| Crystal | Case | Method | Remark | Result |
|---|---|---|---|---|
| SiN:H (amorphous, H content 20 at.%, model Si44N62H26) | reaction Si-H + H2S → Si-SH + H2 of one molecule with one Si-H bond, at one 1.48 Å bond picked for a low transition state, with the attacked Si bonded to 1 H and 3 N, and the leaving H to 1 Si | transition-state theory on r²SCAN+rVV10 | not checked against measurements; the glass is a bond-switching model; other bonds change too; no tunnelling or back reaction | log10 prefactor (s⁻¹, incl. ZPE term, 900 °C) 12.1 |
| amorphous hydrogenated silicon carbonitride (a-SiCN:H) containing 39 at.% hydrogen (Si36N22C28H54 model) | reaction Si-C + CH3OH → Si-OCH3 + H-C of one molecule with one Si-C bond, at one 1.89 Å bond picked for a low product, with the attacked Si bonded to 1 H, 1 N and 2 C, and the leaving C to 1 H and 3 Si at angles of 90°, 110° and 146° to the bond | transition-state theory on r²SCAN+rVV10 | not checked against measurements; the glass is a bond-switching model; no tunnelling or back reaction | log10 prefactor (s⁻¹, incl. ZPE term, 900 °C) 12.1 |
| porous methylated silica glass (SiCOH) containing two CH3 groups per three Si (modeled by Si27C18O45H54) | reaction Si-O + NH3 → Si-NH2 + H-O of one molecule with one Si-O bond, at one 1.62 Å bond picked as typical, with the attacked Si bonded to 3 O and 1 C, and the leaving O to 2 Si at an angle of 152° to the bond | transition-state theory on r²SCAN+rVV10 | not checked against measurements; the glass is a bond-switching model; no tunnelling or back reaction | log10 prefactor (s⁻¹, incl. ZPE term, 25 °C) 11.4; log10 rate coefficient (s⁻¹, molecule already at the bond, 400 °C) -3.5; log10 of the number of reactions per bond per second at 400 °C when equilibrated with the gas at 1 bar -6.4; log10 prefactor (s⁻¹, incl. ZPE term, 400 °C) 10.9; log10 rate coefficient (s⁻¹, molecule already at the bond, 900 °C) 2.4; log10 of the number of reactions per bond per second at 900 °C when equilibrated with the gas at 1 bar -1.3 |
| borophosphosilicate glass with three B and two P to 14 Si (modelled as Si28B6P4O75) | reaction B-O + H2 → B-H + H-O of one molecule with one B-O bond, at one 1.35 Å bond picked as typical, with the attacked B bonded to 3 O, and the leaving O to 1 B and 1 Si at an angle of 149° to the bond | transition-state theory on r²SCAN+rVV10 | not checked against measurements; the glass is a bond-switching model; the attacked bond doesn't fully break; no tunnelling or back reaction | log10 prefactor (s⁻¹, incl. ZPE term, 25 °C) 11.0; log10 rate coefficient (s⁻¹, molecule already at the bond, 400 °C) -5.8; log10 of the number of reactions per bond per second at 400 °C when equilibrated with the gas at 1 bar -10.1; log10 prefactor (s⁻¹, incl. ZPE term, 400 °C) 11.0; log10 rate coefficient (s⁻¹, molecule already at the bond, 900 °C) 1.2; log10 of the number of reactions per bond per second at 900 °C when equilibrated with the gas at 1 bar -3.1 |
| fluorinated silicate glass (SiOF) containing 7 at.% F (Si36F8O68 cell) | reaction Si-F + HCl → Si-Cl + HF of one molecule with one Si-F bond, at one 1.58 Å bond picked as typical, with the attacked Si bonded to F at 1.58, O at 1.60, O at 1.60 and O at 1.62 Å, and the leaving F to 1 Si | transition-state theory on r²SCAN+rVV10 | not checked against measurements; the glass is a bond-switching model; no tunnelling or back reaction | log10 prefactor (s⁻¹, incl. ZPE term, 25 °C) 12.0; log10 rate coefficient (s⁻¹, molecule already at the bond, 400 °C) -3.5; log10 of the number of reactions per bond per second at 400 °C when equilibrated with the gas at 1 bar -6.5; log10 prefactor (s⁻¹, incl. ZPE term, 400 °C) 11.5; log10 rate coefficient (s⁻¹, molecule already at the bond, 900 °C) 2.7; log10 of the number of reactions per bond per second at 900 °C when equilibrated with the gas at 1 bar -1.3 |
| phosphosilicate glass with one P to eight Si (modelled as Si32P4O74) | reaction Si-O + HCl → Si-Cl + H-O of one molecule with one Si-O bond, at one 1.63 Å bond picked as typical, with the attacked Si bonded to 4 O, and the leaving O to 2 Si at an angle of 156° to the bond | transition-state theory on r²SCAN+rVV10 | not checked against measurements; the glass is a bond-switching model; the highest of 3 saddles; rough, as the saddle's unstable mode wasn't resolved; a higher saddle may lie on the way; no tunnelling or back reaction | log10 prefactor (s⁻¹, incl. ZPE term, 25 °C) 10.4; log10 rate coefficient (s⁻¹, molecule already at the bond, 400 °C) -6.0; log10 of the number of reactions per bond per second at 400 °C when equilibrated with the gas at 1 bar -9.4; log10 prefactor (s⁻¹, incl. ZPE term, 400 °C) 10.9; log10 rate coefficient (s⁻¹, molecule already at the bond, 900 °C) 1.4; log10 of the number of reactions per bond per second at 900 °C when equilibrated with the gas at 1 bar -3.2 |
| SiO2 in the amorphous state | reaction Si-O + HBr → Si-Br + H-O of one molecule with one Si-O bond, at one 1.6 Å bond picked as typical, with the attacked Si bonded to 4 O, and the leaving O to 2 Si at an angle of 165° to the bond | transition-state theory on r²SCAN+rVV10 | not checked against measurements; a learned potential made the glass; the attacked bond doesn't fully break; no tunnelling or back reaction | log10 prefactor (s⁻¹, incl. ZPE term, 25 °C) 10.8; log10 rate coefficient (s⁻¹, molecule already at the bond, 400 °C) -5.1; log10 of the number of reactions per bond per second at 400 °C when equilibrated with the gas at 1 bar -8.9; log10 prefactor (s⁻¹, incl. ZPE term, 400 °C) 11.5; log10 rate coefficient (s⁻¹, molecule already at the bond, 900 °C) 2.2; log10 of the number of reactions per bond per second at 900 °C when equilibrated with the gas at 1 bar -2.7 |
| Si36O75H6 model of amorphous SiO2 with a 1:6 OH-to-Si ratio | reaction Si-O + HCl → Si-Cl + H-O of one molecule with one Si-O bond, at one 1.64 Å bond picked for a low transition state, with the attacked Si bonded to 4 O, and the leaving O to 2 Si at an angle of 125° to the bond | transition-state theory on r²SCAN+rVV10 | not checked against measurements; the glass is a bond-switching model; the highest of 2 saddles; rough, as the saddle's unstable mode wasn't resolved; a higher saddle may lie on the way; no tunnelling or back reaction | log10 prefactor (s⁻¹, incl. ZPE term, 25 °C) 10.8; log10 rate coefficient (s⁻¹, molecule already at the bond, 400 °C) 3.1; log10 of the number of reactions per bond per second at 400 °C when equilibrated with the gas at 1 bar -0.3; log10 prefactor (s⁻¹, incl. ZPE term, 400 °C) 11.0; log10 rate coefficient (s⁻¹, molecule already at the bond, 900 °C) 6.5; log10 of the number of reactions per bond per second at 900 °C when equilibrated with the gas at 1 bar 2.1 |